At the r²SCAN level, an O atom (bonded to 2 In and 1 Zn; 3.59 Å from the defect) at an O vacancy holding one H (charge -1; as H on metal; the missing O was bonded to 1 In, 2 Ga and 1 Zn; nearest metals Ga at 1.8 Å, Ga at 2.1 Å, In at 2.3 Å, Zn at 2.4 Å and In at 3.7 Å) in amorphous InGaZnO4 (remark: such values missed their lab check; a learned potential made the glass; metals trap two of the electrons, and in HSE06 such forms are almost never as stable as charge +1) shows a ¹⁷O quadrupole coupling constant (C_Q) of 4.86 MHz and a quadrupole asymmetry parameter η of 0.57.